Calculated properties

* α-cristobalite SiO2(101) with 4.9 single silanols per nm², Cl atom (in Cl2H2O2V; bonded to V) of the adsorbed product of the step O-VOCl2* + H2O → O-VCl2(OH)2* (earlier: VOCl3 binds at O-H and loses Cl as HCl), coverage 0.61 per nm²: HSE06 ΔSCF on r²SCAN+rVV10 geometries (remark: not checked against measurements; the product may have lower forms) Cl 2p3/2 core-level shift (CLS) from the line of Cl bound to V in gas-phase VOCl3 -0.94 eV
* bare β-Si3N4 (0001) surface, C atom (bonded to 2 H, O and C; C-O 1.45 Å, C-C 1.51 Å; one of 2 alike) of intact adsorbed Si(OEt)4, 0.67 nm⁻² coverage: PBEsol ΔSCF on r²SCAN+rVV10 geometries (remark: not checked against measurements; the surface is metastable, as it has a lower form; partly dissociated, with a bond stretched by over 18%) C 1s core-level shift (CLS) vs. gas-phase TEOS C bonded to 2 H, O and C 0.05 eV
* Zn atom dissolved interstitially in amorphous W64B20N16, relaxed from the largest voids, site-averaged: RPBE on r²SCAN geometries (remark: not checked against measurements; a learned potential made the glass) E_sol (ref. bulk Zn) 1.22 eV
* thermal ALD of Ni on Ni(111) from Ni(EtCp)2, then chd, doses: 10 Pa for 2 s then 100 Pa for 10 s, with 5 s purges, chd: 1,3-cyclohexadiene: a mean-field microkinetic model on r²SCAN+rVV10//rev-vdW-DF2 (worse than guessing on published processes) (remark: this model missed its lab check; the model has no sink for the precursor's carbon, so any that stays limits growth; no growth of Ni, with solid C favoured; that may be false, as this functional puts deposition too far uphill) net Ni GPC at 200 °C 0.00 atoms/nm², net Ni GPC at 300 °C 0.00 atoms/nm², net Ni GPC at 400 °C 0.00 atoms/nm²
* Si2N2O (Cmc21), Mn on Si's site, charge 0, spin 3/2, about C1 symmetry, nucleus: Mn with 1 O at 1.77 Å and 3 N at 1.81 to 1.84 Å, part of the defect and with the most spin: DD-PBE0 on HSE06 geometries (remark: transition-metal guests' couplings missed their lab check; the orbital term is left out, and may be large) ⁵⁵Mn Fermi contact parameter -103 MHz, ⁵⁵Mn anisotropic hyperfine coupling b (A∥ = a + 2b) -20.4 MHz
* amorphous In-Ga-Zn oxide (In:Ga:Zn = 3:1:1), Zn atom (with a share of the trapped electrons; neighbours O at 1.98, 1.99 and 2.04 Å; nearest metal In at 2.57 Å; 1.54 Å from the defect) at an O vacancy (charge 0; the missing O was bonded to 2 In and 2 Zn; nearest metals Zn at 1.5 Å, In at 1.9 Å, In at 2.3 Å, Zn at 2.3 Å and Zn at 3.5 Å): HSE06 ΔSCF on r²SCAN geometries (remark: not checked against measurements; a learned potential made the glass; it may ionize in a larger cell) ΔEB(Zn 2p) with respect to the pristine-film Zn average -0.09 eV
* NH2 adsorbed on Rh(100): RPBE//rev-vdW-DF2 (remark: the same calculation in rev-vdW-DF2 missed its lab check) formation energy relative to NH3(g) and H2(g) -0.26 eV
* gas-phase proton-transfer reaction SiH2I2 + H2O2 → SiHI2OOH + H2: CCSD(T)//ωB97X-D3(BJ) reaction enthalpy ΔHr (298 K) -80.1 kJ/mol